DFT results

N interstitial in a stack of amorphous HfO2 between two TiN(001) electrodes, 2.2 Å from the terminating plane of the electrode at interface 1, density per area 8.6×10¹³ cm⁻²
functional: hybrid DFT (HSE06)
remark: one site in one model; the defect moves or rebonds away from this site; includes a wider rearrangement of the stack; not checked against measurements
formation energy with E_F at the electrode Fermi level, relative to N2 molecules: -1.21 eV